## trigonal Cd2BeTe3 (P3m1), -2.4% biaxial strain in the (0001) plane
PBEsol+D3(BJ) results
volume: 27.8 Å^3/atom

## tetragonal Ni3RuGe2 (P4mm)
DFT-HSE06 results
remark: doubtful: it includes the strain energy of another functional's geometry
enthalpy of formation: -0.25 eV per atom